O vacancy near the interface of a Hf0.5Zr0.5O2 and SiO2 bilayer on Si(001), Hf0.5Zr0.5O2 outermost, 0.9 Å into the amorphous Hf0.5Zr0.5O2 from interface 3, the second interface of SiO2 with Hf0.5Zr0.5O2, at a site bonded to 1 Si + 2 Zr; HSE06 (remark: one site in one model; includes a wider rearrangement of the stack; not converged with the cell's size; a lower structure may be missing; this method missed its lab check); effective correlation energy U (charge +1) -2.02 eV
interstitial H near the interface of GeO2 on Ge(001), 4.2 Å into the Ge from interface 1, bonded to 2 Ge at charge +1, bonded to 1 Ge at charge -1; HSE06 (remark: one site in one model; its rebonding leaves an atom further out short of a bond; this method missed its lab check); effective correlation energy U (charge 0) -0.05 eV